Calculated properties

HSEsol run on HfSn4S9Se (space group Cm), sheet, 1 layer finished: theoretical band gap = 1.34 eV
r2SCAN run on francium sodium iron chloride (Fr₂NaFeCl₆) (space group Fm3̄m, cubic) finished: theoretical band gap = 1.68 eV
HSE06 run on intermetallic YAu₂ (space group I4/mmm, tetragonal) finished: theoretical band gap = 0.00 eV
HSE03 run on intermetallic IrIn(100) (space group C2/m, monoclinic), 12.0 Å thick film finished: theoretical band gap = 0.00 eV
HSE06 run on SmAu2Si2 (space group I4/mmm) finished: theoretical band gap = 0.00 eV
HSE06 run on cesium manganese iodide (Cs₂MnI₆) (space group Fm3̄m, cubic) finished: theoretical band gap = 0.00 eV
HSE06 run on protactinium chloride (PaCl₄) (space group I4₁/amd, tetragonal), (110) slab, 11.7 Å thick film finished: theoretical band gap = 1.66 eV
sX-LDA run on FInO₃Se(001) (space group P1̄, triclinic), 19.6 Å thick film finished: theoretical band gap = 4.18 eV
LDA run on KYSiSe2S2 (space group P21) finished: theoretical band gap = 2.33 eV
r2SCAN+rVV10 run on Bi₂Ga₂Sb₂Te₉ (space group C2/m, monoclinic), 2D sheet, layer number N = 1 finished: theoretical band gap = 0.49 eV
PBEsol run on Ga3AlN4 (space group Cm), (010) surface, 7.9 Å film finished: theoretical band gap = 1.95 eV [observed: Al0.25Ga0.75N (alloy, amorphous): optical gap = 4.1 eV (film, from transmission cutoff near 300 nm, UV-visible transmission)]
HSE06 run on francium rubidium lutetium fluoride (Fr₂RbLuF₆) (space group Fm3̄m, cubic), (110) slab, 13.6 Å thick film finished: theoretical band gap = 6.95 eV